DFT results

formula & symmetry & case & method & result \\
\hline
manganese iron arsenide (MnFeAs2) & No. 12 & - & r²SCAN & formation energy from the elements -0.2 eV/atom \\
cobalt oxide (CoO2) & No. 58 & (110) face & r²SCAN & work function φ 7.2 eV \\
lanthanum boride (LaB12) & No. 225 & spin-orbit: if heavy & r²SCAN & Allen–Dynes logarithmic average frequency 53.7 meV; λ_ep⟨(ħω)²⟩ in r²SCAN, including any correction for spin–orbit coupling 1627 meV² \\
bismuth scandium selenide (BiScSe3) & No. 160 & - & r²SCAN & formation energy from the elements -1.2 eV/atom \\